Simulation summary

YAG (Y3Al5O12) [Ia-3d], As on O's site by hybrid DFT (HSE06) → minimum As–O interatomic distance in charge state +7 1.72 Å, Δr(As) from the lattice site, q = +7 2.03 Å